{"formula": "ordered Zr0.4Ti0.6N", "sg": "R-3m", "case": "-0.5% biaxial strain in the (0001) plane", "xc": "PET-MAD-S 1.6 (machine-learned potential)", "energy relative to the unstrained cell [meV/atom]": 0.617, "mean in-plane stress, positive in tension [GPa]": -1.904}
{"formula": "InGaNSb", "sg": "P3m1", "case": "-1% biaxial strain in the (0001) plane", "xc": "MACE-MPA-0 (machine-learned potential)", "energy relative to the unstrained cell [meV/atom]": 1.194, "mean in-plane stress, positive in tension [GPa]": -0.848}
{"formula": "cubic SrTiO3", "sg": "Pm-3m", "case": "+1% biaxial strain in the (001) plane", "xc": "PET-OMAD-S (machine-learned potential)", "energy relative to the unstrained cell [meV/atom]": 2.617, "mean in-plane stress, positive in tension [GPa]": 3.497}
{"formula": "2H-CuAlO2", "sg": "P63/mmc", "case": "-2% biaxial strain in the (0001) plane", "xc": "PBEsol", "energy relative to the unstrained cell [meV/atom]": 10.25}
{"formula": "ordered Hf0.5Zr1.5NbN3", "sg": "P3m1", "case": "-1% biaxial strain in the (0001) plane", "xc": "PET-OMat-S (machine-learned potential)", "energy relative to the unstrained cell [meV/atom]": 2.630, "mean in-plane stress, positive in tension [GPa]": -3.662}
{"formula": "ordered W0.5Mo0.5O3", "sg": "P4mm", "case": "+1.6% uniaxial strain along [100], other dimensions held", "xc": "PBE", "energy relative to the unstrained cell [meV/atom]": 3.378, "uniaxial stress, positive in tension [GPa]": 4.650}
{"formula": "Y3Sc3InN7", "sg": "R3m", "case": "+3% uniaxial strain along [0001]", "xc": "PET-OMat-S (machine-learned potential)", "energy relative to the unstrained cell [meV/atom]": 11.04, "uniaxial stress, positive in tension [GPa]": 9.168}
{"formula": "ordered Cd0.75Zn0.25Se", "sg": "P3m1", "case": "-1.5% biaxial strain in the (0001) plane", "xc": "MACE-MPA-0 (machine-learned potential)", "energy relative to the unstrained cell [meV/atom]": 3.208, "mean in-plane stress, positive in tension [GPa]": -1.220}
{"formula": "ZnIn2Te4", "sg": "I-4", "case": "+1.6% biaxial strain in the (001) plane", "xc": "PBE+D3", "energy relative to the unstrained cell [meV/atom]": 2.143, "mean in-plane stress, positive in tension [GPa]": 0.615}
{"formula": "hexagonal CrTe", "case": "+1% biaxial strain in the (0001) plane", "xc": "PET-OMat-S (machine-learned potential)", "remark": "not the ground state", "energy relative to the unstrained cell [meV/atom]": 1.429, "mean in-plane stress, positive in tension [GPa]": 0.947}
{"formula": "KMoS2", "sg": "P-1", "case": "+2% uniaxial strain along [100]", "xc": "SevenNet-l3i5 (machine-learned potential)", "remark": "doubtful", "energy relative to the unstrained cell [meV/atom]": 1.564, "uniaxial stress, positive in tension [GPa]": 0.876}
{"formula": "MnCoNi6", "sg": "P4/mmm", "case": "+2% uniaxial strain along [001], other dimensions held", "xc": "MACE-MPA-0 (machine-learned potential)", "energy relative to the unstrained cell [meV/atom]": 3.916, "uniaxial stress, positive in tension [GPa]": 5.580}
{"formula": "Rb2FBr", "sg": "P4/mbm", "case": "-1% uniaxial strain along [100]", "xc": "PBE", "energy relative to the unstrained cell [meV/atom]": 0.257, "uniaxial stress, positive in tension [GPa]": -0.245}
{"formula": "ScZnAlO4", "sg": "R3m", "case": "-1.2% biaxial strain in the (0001) plane", "xc": "rigid-ion Morse (force field)", "energy relative to the unstrained cell [meV/atom]": 2.957, "mean in-plane stress, positive in tension [GPa]": -3.810}
{"formula": "quartz (SiO2)", "sg": "P3_221", "case": "+2% biaxial strain in the (0001) plane, other dimensions held", "xc": "PBE", "energy relative to the unstrained cell [meV/atom]": 1.988, "mean in-plane stress, positive in tension [GPa]": 1.456}
{"formula": "CsSnCl2Br perovskite", "sg": "P4/mmm", "case": "+1% biaxial strain in the (001) plane", "xc": "PBEsol", "energy relative to the unstrained cell [meV/atom]": 1.488, "mean in-plane stress, positive in tension [GPa]": 0.617}